* tetragonal Ba4Ca5 (I4/mmm): DFT-r2SCAN hydrostatic bulk modulus 10.8 GPa